First-principles data

Crystal; System; Functional; Remark; Reaction energy without zero-point or thermal corrections [eV]; ΔG_rxn (200 °C, each gas at 1 bar) [eV]; ΔG_rxn (300 °C, each gas at 1 bar) [eV]; ΔG_rxn (400 °C, each gas at 1 bar) [eV]
reaction MoO2(acac)2(g) + 11 H2O2(g) → Mo(s) + 10 CO(g) + 18 H2O(g); acac: acetylacetonate; RPBE//rev-vdW-DF2; this method missed its lab check, putting depositions too far uphill; -23.49; -35.95; -38.34; -40.68